First-principles data

Task: estimate the HSE06 result for orthorhombic AcLuSe3 [Cmcm, no. 63].
Answer: lowest zone-center optical phonon frequency (negative if imaginary) 47.37 1/cm

Q: What does LDA give for 8H-silicon carbide (-0.5% (0001) biaxial strain)?
A: The calculated band gap E_g is 1.70 eV.
Experimentally, unstrained SiC (8H, P63mc) has a band gap of 2.86 eV (indirect, exciton gap).